First-principles data

LiNa2AgO2 (#15) by PBE → electron effective mass m* 0.86 mₑ
MgMnTi2O6 (R3), Sc substituting for Ti (site 2 of 2), 1 in 8 by PBE → length of lattice vector a 5.138 angstrom, unit-cell edge length c 14.08 angstrom, average bond length at the dopant site (6 nearest neighbors) 2.118 angstrom, relative change in volume per atom 0.049 %
CaHfNi2C2 (#115), Vac_Hf^0 defect, 24-atom cell by PBEsol → mean density of states in a window of roughly ±0.4 eV centred on EF 0.446 states/eV per atom
ZrSnGeSi3N8 (#6) by PBE → calculated energy band gap 1.89 eV